When a free-standing (110) slab of monoclinic (P21/c) HfO2 with 8 cation layers (with 1 × (O replaced by 2 Cl) on each face per 38 Å² cell) is calculated with r²SCAN+rVV10 (remark: not checked against measurements), the mean bond length of Cl bound to 1 cation (at the surface) is 2.36 Å, the mean Bader charge of Cl bound to 1 cation (at the surface) is -0.65 e, the mean bond length of Cl bound to 2 cations (at the surface) is 2.60 Å, the mean Bader charge of Cl bound to 2 cations (at the surface) is -0.68 e, the mean bond length of O bound to 3 cations (at the surface) is 2.08 Å and the mean Bader charge of O bound to 3 cations (at the surface) is -1.28 e.
We ran r²SCAN+rVV10 on the 6-cation-layer unsupported (112) slab of anatase TiO2 (space group I41/amd) (with 1 HCl taken up on each face per 29 Å² cell) (remark: not checked against measurements) and found that its mean bond length of Cl bound to 1 cation (at the surface) is 2.34 Å, its mean Bader charge of Cl bound to 1 cation (at the surface) is -0.61 e, its mean bond length of O bound to 2 cations (at the surface) is 1.82 Å, its mean Bader charge of O bound to 2 cations (at the surface) is -1.02 e, its mean bond length of O bound to 3 cations (at the surface) is 1.96 Å and its mean Bader charge of O bound to 3 cations (at the surface) is -1.15 e.
When a free-standing (0001) film of 6 cation layers cut from wurtzite (P63mc) AlN (2×2 cell, with 2 × (Cl⁻ added on the positive face and H⁺ added on the negative face) per 33 Å² cell) is calculated with r²SCAN+rVV10 (remark: not checked against measurements), the mean bond length of Cl bound to 1 cation (at the polarization's positive face) is 2.15 Å, the mean Bader charge of Cl bound to 1 cation (at the polarization's positive face) is -0.83 e, the mean bond length of Cl bound to 2 cations (at the polarization's positive face) is 2.40 Å, the mean Bader charge of Cl bound to 2 cations (at the polarization's positive face) is -0.83 e, the mean bond length of N bound to 4 cations (at the polarization's positive face) is 1.89 Å and the mean Bader charge of N bound to 4 cations (at the polarization's positive face) is -2.41 e.
We ran r²SCAN+rVV10 on an unsupported 8-cation-layer slab model of the (0001) surface of α-Al2O3 (corundum, R-3c) (indexed on a 4.8 × 4.8 × 13.0 Å cell, with 1 × (O replaced by 2 Cl) on each face per 20 Å² cell) (remark: not checked against measurements) and found that its mean bond length of Cl bound to 1 cation (at the surface) is 2.08 Å, its mean Bader charge of Cl bound to 1 cation (at the surface) is -0.78 e, its mean bond length of Cl bound to 4 cations (at the surface) is 2.43 Å, its mean Bader charge of Cl bound to 4 cations (at the surface) is -0.87 e, its mean bond length of O bound to 3 cations (at the surface) is 1.79 Å and its mean Bader charge of O bound to 3 cations (at the surface) is -1.65 e.
When a free-standing (011) film of 8 cation layers cut from monoclinic (P21/c) ZrO2 (with 1 HCl taken up on each face per 38 Å² cell) is calculated with r²SCAN+rVV10 (remark: not checked against measurements), the mean bond length of Cl bound to 1 cation (at the surface) is 2.41 Å, the mean Bader charge of Cl bound to 1 cation (at the surface) is -0.68 e, the mean bond length of O bound to 3 cations (at the surface) is 2.11 Å, the mean Bader charge of O bound to 3 cations (at the surface) is -1.31 e, the mean bond length of OH bound to 2 cations (at the surface) is 2.19 Å and the mean Bader charge of OH bound to 2 cations (at the surface) is -0.68 e.